{"compound": "La3AcN2Te3", "space_group": "Cm, no. 8", "method": "r2SCANh", "average volume per atom [Å³ per atom]": 28.9}
{"compound": "Ca2Co3Ni3B4", "space_group": "P6/mmm, no. 191", "method": "r2SCAN", "average volume per atom [Å³ per atom]": 10.8}